crystal  space group  system  functional  result
Ta$_{2}$O$_{5}$  Pmmn  -1.5% [001] uniaxial strain, lateral dimensions fixed  DFT-PBE  electron band mass 0.42 mₑ
Tl$_{2}$YAuCl$_{6}$  Fm-3m  -  PET-MAD-S 1.6 (machine-learned potential)  formation enthalpy -1.49 eV per atom